First-principles data

4H-CSi, F interstitial defect paired with Si on the C site, at a hexagonal (h) C lattice site, total spin moment 0 μB in the +1 charge state and 1 μB in the 0 charge state, a metastable rather than ground state in the +1 charge state; HISS (remark: one charge is never the lowest (negative U); one vibration describes it poorly; from an extrapolated curve; such barriers missed their lab check, and real ones can be far lower); classical e⁻ capture barrier (CCD curve crossing, q<sub>initial</sub> = +1) 0.00 eV; non-radiative electron-capture barrier by Marcus theory, starting from charge state +1 0.01 eV; Marcus-theory energy barrier to hole capture, initial charge 0 0.07 eV
m-HfO<sub>2</sub>, interstitial O paired with a H interstitial defect, μ<sub>tot</sub>(q = 0) = 1 μB, μ<sub>tot</sub>(q = -1) = 0 μB; DD-r²SCAN (remark: one charge is never the lowest (negative U); such barriers missed their lab check, and real ones can be far lower); classical e⁻ capture barrier (CCD curve crossing, q<sub>initial</sub> = 0) 0.96 eV; non-radiative electron-capture barrier by Marcus theory, starting from charge state 0 1.21 eV
alpha-GaN, F interstitial defect paired with a substitutional Fe impurity at the Ga site, spin-polarized, total moment 3 μB at charge state +1 and 4 μB at charge state 0, not the lowest-energy structure but a metastable one at charge state 0; HSE06 (remark: the same atoms are lower as another defect; may be a broken-symmetry spin state; the pair isn't bound at some charges; from an extrapolated curve; such barriers missed their lab check, and real ones can be far lower); classical e⁻ capture barrier (CCD curve crossing, q<sub>initial</sub> = +1) 1.68 eV; non-radiative electron-capture barrier by Marcus theory, starting from charge state +1 1.65 eV; Marcus-theory energy barrier to hole capture, initial charge 0 0.05 eV
diamond cubic Si, substitutional Sn impurity paired with a substitutional N impurity, μ<sub>tot</sub>(q = 0) = 1 μB, μ<sub>tot</sub>(q = -1) = 0 μB; DD-r²SCAN (remark: such barriers missed their lab check, and real ones can be far lower); classical e⁻ capture barrier (CCD curve crossing, q<sub>initial</sub> = 0) 0.01 eV; non-radiative electron-capture barrier by Marcus theory, starting from charge state 0 0.00 eV; Marcus-theory energy barrier to hole capture, initial charge -1 0.67 eV